{"compound": "bare Mo(110)", "system": "reaction [C4H9S]* + InCp → C5H5* + [C4H9S]In (InCp = (cyclopentadienyl)indium) at a full inhibitor layer of butanethiol (bound by BuSH → C4H9S* + ½ H2; 5.9 per nm²), 1.54 nm² cell", "method": "optB88-vdW//r²SCAN+rVV10", "remark": "not checked against measurements; a higher saddle may lie on the way; an unconfirmed saddle", "ETS relative to the separated reactants [eV]": 2.17, "transition-state energy relative to the adsorbed state [eV]": 2.54}
{"compound": "clean Ru(0001) surface", "system": "reaction Hf(NMe2)4 → C8H23HfN4* + H* (by C-H scission; Hf(NMe2)4 = tetrakis(dimethylamido)hafnium) at a full inhibitor layer of octylphosphonic acid (bound by OctPO3H2 → PC8H18O3* + ½ H2; 5.7 per nm²), 1.57 nm² cell", "method": "rev-vdW-DF2//r²SCAN+rVV10", "remark": "not checked against measurements; a structure isn't fully relaxed; a surface atom is drawn up, over an unknown barrier; from a constrained structure, not a true saddle", "ETS relative to the separated reactants [eV]": 9.48, "transition-state energy relative to the adsorbed state [eV]": 9.99, "inhibitor-induced shift in transition-state energy (inhibited minus uninhibited surface, each at its best site) [eV]": 12.31}
{"compound": "amorphous SiO2 surface with an OH density of 4.1 nm⁻²", "system": "reaction O-[C6H15Si]* + HfCl4 → O-HfCl3* + [C6H15Si]Cl at a full inhibitor layer of (tert-butyl)(dimethylamino)dimethylsilane (bound by SiMe2(tBu)(NMe2) + H* → SiC6H15* + C2H7N; 2.1 per nm²), 1.45 nm² cell", "method": "optB88-vdW//r²SCAN+rVV10", "remark": "not checked against measurements; one patch of a glass that a learned potential made; the slab has a lower form", "ETS relative to the separated reactants [eV]": 1.52, "transition-state energy relative to the adsorbed state [eV]": 2.38, "ΔE, separated reactants → adsorbed products [eV]": -0.18, "ΔE_rxn (separated reactants → separated products) [eV]": 0.13}
{"compound": "clean W(110) surface", "system": "reaction [C4H11O3Si]H* + Hf(NMe2)4 → [C4H11O3Si]Hf(NMe2)3* + HNMe2 (Hf(NMe2)4 = tetrakis(dimethylamido)hafnium) at a full inhibitor layer of butyltrihydroxysilane (bound by Si(nBu)(OH)3 → SiC4H11O3* + ½ H2; 5.4 per nm²), 1.48 nm² cell", "method": "rev-vdW-DF2//r²SCAN+rVV10", "remark": "not checked against measurements; from a constrained structure, not a true saddle", "ETS relative to the separated reactants [eV]": 3.53, "transition-state energy relative to the adsorbed state [eV]": 4.02}
{"compound": "clean Pt(111) surface", "system": "reaction [C4H7O]* + MoCl5 → Cl* + [C4H7O]MoCl4* at a full inhibitor layer of butanal (bound by butanal → C4H7O* + ½ H2; 5.4 per nm²), 1.67 nm² cell", "method": "r²SCAN+rVV10", "remark": "not checked against measurements; an unconfirmed saddle; the reference layer relaxed to a lower form", "ETS relative to the separated reactants [eV]": 0.53}
{"compound": "clean Cu(111) surface", "system": "reaction Ru(tmm)(CO)3 → Ru(tmm)(CO)2* + CO* (Ru(tmm)(CO)3 = tricarbonyl(trimethylenemethane)ruthenium) at a full inhibitor layer of 1,2,4-triazole (bound by triazole → C2H2N3* + ½ H2; 5.4 per nm²), less one molecule per cell,, 1.48 nm² cell", "method": "optB88-vdW//r²SCAN+rVV10", "remark": "not checked against measurements; a spectator ligand has slipped on or left its metal; from a constrained structure, not a true saddle; the inhibitors move aside, over an unknown barrier", "ETS relative to the separated reactants [eV]": 1.15, "transition-state energy relative to the adsorbed state [eV]": 1.86, "inhibitor-induced shift in transition-state energy (inhibited minus uninhibited surface, each at its best site) [eV]": 1.19}
{"compound": "wurtzite CoO(0001) with 5.7 bridging OH per nm² (a model of cobalt's native oxide)", "system": "reaction [C4H9O3P]* + MoCl5 → Cl* + [C4H9O3P]MoCl4* at a full inhibitor layer of butylphosphonic acid (bound by BuPO3H2 → PC4H10O3* + H*; 2.8 per nm²), less one molecule per cell,, 1.40 nm² cell", "method": "rev-vdW-DF2//r²SCAN+rVV10", "remark": "not checked against measurements; a lower path may exist; from a constrained structure, not a true saddle; its electronic state is in doubt; the reference layer relaxed to a lower form; the top may be a constrained point on the way into the layer; this method nearly closes the oxide's gap", "ETS relative to the separated reactants [eV]": -0.52}
{"compound": "amorphous HfO2 with 6.7 OH per nm²", "system": "reaction O-H* + Y(MeCp)3 → O-Y(MeCp)2* + MeCpH (Y(MeCp)3 = tris(methylcyclopentadienyl)yttrium) at a full inhibitor layer of butanethiol (bound by BuSH + OH* → C4H9S* + H2O; 3.3 per nm²), 1.19 nm² cell", "method": "rev-vdW-DF2//r²SCAN+rVV10", "remark": "not checked against measurements; a spectator ligand has slipped on or left its metal; a surface atom is drawn up, over an unknown barrier; an unconfirmed saddle; one patch of a glass that a learned potential made", "ETS relative to the separated reactants [eV]": 1.33, "inhibitor-induced shift in transition-state energy (inhibited minus uninhibited surface, each at its best site) [eV]": 2.15}
{"compound": "pristine (100) surface of TiN", "system": "reaction RuCpEt(CO)2 → Ru(C5H5)Et(CO)* + CO* (RuCpEt(CO)2 = dicarbonyl(cyclopentadienyl)(ethyl)ruthenium) at a full inhibitor layer of butanethiol (bound by BuSH → C4H9S* + ½ H2; 5.6 per nm²), 1.78 nm² cell", "method": "r²SCAN+rVV10", "remark": "not checked against measurements; a structure isn't fully relaxed; from a constrained structure, not a true saddle; other bonds change too; the reference layer relaxed to a lower form", "ETS relative to the separated reactants [eV]": 5.09, "inhibitor-induced shift in transition-state energy (inhibited minus uninhibited surface, each at its best site) [eV]": 5.71}
{"compound": "amorphous Al2O3 with 7.2 OH per nm²", "system": "reaction [C6H6N]* + InMe3 → Me* + [C6H6N]InMe2 (InMe3 = trimethylindium) at a full inhibitor layer of aniline (bound by aniline + OH* → C6H6N* + H2O; 4.5 per nm²), 1.11 nm² cell", "method": "r²SCAN+rVV10", "remark": "not checked against measurements; one patch of a glass that a learned potential made; the slab has a lower form", "ETS relative to the separated reactants [eV]": 1.49, "transition-state energy relative to the adsorbed state [eV]": 2.01, "ΔE, separated reactants → adsorbed products [eV]": 1.36, "ΔE_rxn (separated reactants → separated products) [eV]": 2.09}
{"compound": "unpassivated (111)-oriented CoSi2 with a terminal Si-Co-Si trilayer", "system": "reaction HfCl4 → HfCl3* + Cl* at a full inhibitor layer of (dimethylamino)trimethylsilane (bound by SiMe3(NMe2) → SiC5H14N* + H*; 2.7 per nm²), less one molecule per cell,, 1.10 nm² cell", "method": "rev-vdW-DF2//r²SCAN+rVV10", "remark": "not checked against measurements; the top may be a constrained point on the way into the layer", "ETS relative to the separated reactants [eV]": -0.40, "inhibitor-induced shift in transition-state energy (inhibited minus uninhibited surface, each at its best site) [eV]": 0.40}
{"compound": "amorphous MoO3 with 4.1 × 10¹⁴ OH/cm² (model of Mo native oxide)", "system": "reaction Mo(C6H6)2 → Mo(C6H6)* + C6H6, 1.46 nm² cell", "method": "r²SCAN+rVV10", "remark": "this method missed its lab check on barriers; a higher saddle may lie on the way; a lower path may exist; a structure isn't fully relaxed; from a constrained structure, not a true saddle; its electronic state is in doubt; one patch of a glass that a learned potential made; other bonds change too; the path was followed in a higher electronic state", "ETS relative to the separated reactants [eV]": -1.15}
{"compound": "clean Ir(111) surface", "system": "reaction HfCl4 → HfCl3* + Cl* at a full inhibitor layer of aniline (bound by aniline → aniline*; 1.3 per nm²), less one molecule per cell,, 1.59 nm² cell", "method": "r²SCAN+rVV10", "remark": "not checked against measurements", "ETS relative to the separated reactants [eV]": -1.97, "transition-state energy relative to the adsorbed state [eV]": 0.50, "inhibitor-induced shift in transition-state energy (inhibited minus uninhibited surface, each at its best site) [eV]": -0.19, "ΔE, separated reactants → adsorbed products [eV]": -2.19}
{"compound": "disordered RuO2 on Ru(0001) with an OH density of 3.8 nm⁻² (ruthenium native-oxide model)", "system": "reaction O-H* + Ru(tmm)(CO)3 → O-Ru(CO)3(tmm·H)* (Ru(tmm)(CO)3 = tricarbonyl(trimethylenemethane)ruthenium) at a full inhibitor layer of pyridine (bound by pyridine → pyridine*; 1.9 per nm²), 1.57 nm² cell", "method": "optB88-vdW//r²SCAN+rVV10", "remark": "not checked against measurements; its electronic state is in doubt; one patch of a glass that a learned potential made; the reference layer relaxed to a lower form", "ETS relative to the separated reactants [eV]": 0.31, "transition-state energy relative to the adsorbed state [eV]": 1.51, "inhibitor-induced shift in transition-state energy (inhibited minus uninhibited surface, each at its best site) [eV]": 0.50, "ΔE, separated reactants → adsorbed products [eV]": -0.87}
{"compound": "a-Si3N4 with an areal density of 4.3 per nm² for NH2 and 4.3 per nm² for NH", "system": "reaction N-[C6H12BO2]* + HfCl4 → N-HfCl3* + [C6H12BO2]Cl at a full inhibitor layer of pinacolborane (bound by HBpin + H* → BC6H12O2* + H2; 1.7 per nm²), 1.16 nm² cell", "method": "r²SCAN+rVV10", "remark": "not checked against measurements; an unconfirmed saddle; its edge-sharing tetrahedra may be unusually reactive; one patch of a glass that a learned potential made; the slab has a lower form", "ETS relative to the separated reactants [eV]": 0.09, "transition-state energy relative to the adsorbed state [eV]": 1.71}
{"compound": "hydroxylated hexagonal La2O3(0001), with 10.0 OH per nm²", "system": "reaction MoCl5 → MoCl4* + Cl* at a full inhibitor layer of aniline (bound by aniline + OH* → C6H6N* + H2O; 3.3 per nm²), 1.20 nm² cell", "method": "rev-vdW-DF2//r²SCAN+rVV10", "remark": "not checked against measurements; a higher saddle may lie on the way; an unconfirmed saddle; other bonds change too; the inhibitors move aside, over an unknown barrier; the slab has a lower form; the surface has many forms, and lower ones may exist", "ETS relative to the separated reactants [eV]": 0.08, "inhibitor-induced shift in transition-state energy (inhibited minus uninhibited surface, each at its best site) [eV]": 3.73}